Formula  Case  Functional  Work function [eV]
Al1 Ir4  slab model of the (100) surface, ~9 Å thick ({310} of the parent cubic lattice), outermost Ir replaced by Co  BEEF-vdW  4.79